With TASK, we obtain for O vacancy near the amorphous ZrO₂/amorphous Al₂O₃ interface (2.0 Å from interface 2 in a-Al₂O₃, coordinated by 3 Al and 1 Zr) (remark: one site in one model; a metastable level in HSE06; includes a wider rearrangement of the stack; not converged with the cell's size; the same calculation in HSE06 missed its lab check) a +1/0 CTL referenced to the VBM of amorphous ZrO₂ of 3.20 eV.